Ti6Co2NiPd3 [Cmmm]; r2SCAN+rVV10 (remark: doubtful: the cell and its end members may not have kept one structure); mixing enthalpy with respect to P4/mmm Ti₂CoPd and P4/mmm Ti₂NiPd: 1.444 meV per atom